Q: What does r2SCAN give for tetragonal IrCu₂Zn₅ (space group I4/mmm)?
A: The states at the Fermi level is 0.26 per eV per atom.

Q: What does r2SCAN give for Au8InGa2 (space group C2/m)?
A: The states at the Fermi level is 0.23 per eV per atom.

Q: What does r2SCAN+rVV10 give for hexagonal La₁₀Sb₃Te₃ (space group P-62m)?
A: The permittivity at 633 nm (ε1) is -1.5 and the permittivity at 633 nm (ε2) is 8.3.

Task: estimate the r2SCAN result for tetragonal ZrTiPd₂Cu₂In₂ (space group P-4m2).
Answer: field gradient Vzz (Cu) 0.63 ×10²¹ V/m², field gradient's asymmetry (Cu) 0.80, quadrupole coupling size (Cu) 3.35 MHz and highest NQR line (Cu) 1.84 MHz